Calculated properties

formula, system, theory, result
gaseous Cu(vtms)⁻, "singlet, in loosely held pieces, anion of: (vinyltrimethylsilane)copper", ωB97X-D3(BJ), Hirshfeld charge on the Cu atom -0.80 e
gaseous CuMe, name: methylcopper, ωB97X-D3(BJ), Hirshfeld charge on the Cu atom 0.28 e; Hirshfeld charge on the methyl ligand -0.28 e
gaseous Cu(acac)2, name: bis(acetylacetonato)copper, ωB97X-D3(BJ), Hirshfeld charge on the Cu atom 0.65 e; Hirshfeld charge on each acetylacetonato ligand -0.32 e; Hirshfeld spin population on the Cu atom 0.70; Hirshfeld spin population on each acetylacetonato ligand 0.15
gaseous CuF(vtms), name: fluoro(vinyltrimethylsilane)copper, ωB97X-D3(BJ), Hirshfeld charge on the Cu atom 0.41 e; Hirshfeld charge on the F atom -0.48 e; Hirshfeld charge on the vinyltrimethylsilane ligand 0.07 e
gaseous CuCp(SMe2), name: (cyclopentadienyl)(dimethyl sulfide)copper, ωB97X-D3(BJ), Hirshfeld charge on the Cu atom 0.29 e; Hirshfeld charge on the cyclopentadienyl ligand -0.46 e; Hirshfeld charge on the dimethyl sulfide ligand 0.17 e
gaseous CuCl(SMe2)⁺, "doublet, cation of: chloro(dimethyl sulfide)copper", ωB97X-D3(BJ), Hirshfeld charge on the Cu atom 0.64 e; Hirshfeld charge on the Cl atom -0.17 e; Hirshfeld charge on the dimethyl sulfide ligand 0.53 e; Hirshfeld spin population on the Cu atom 0.47; Hirshfeld spin population on the Cl atom 0.32; Hirshfeld spin population on the dimethyl sulfide ligand 0.22
gaseous CuClBr⁺, "singlet, rearranged, cation of: bromochlorocopper", ωB97X-D3(BJ), Hirshfeld charge on the Cu atom 0.67 e; Hirshfeld charge on the Cl atom 0.11 e; Hirshfeld charge on the Br atom 0.22 e